tetragonal Mn<sub>5</sub>In<sub>2</sub>Al [I4/mmm] by HSE06 hybrid DFT (remark: doubtful: it includes the strain energy of another functional's geometry) => ΔH<sub>f</sub> 0.39 eV/atom
tetragonal Ta<sub>4</sub>RhAl [I422] by DFT-LDA => volume per atom 16.3 A^3/atom